DFT results

We ran r2SCAN on the (111) face of tetragonal PtGa in P4/mmm, #123 and found that its work function is 4.64 eV.

When the (103) surface of HfMoAl in Imma is calculated with r2SCAN, the work function is 4.37 eV.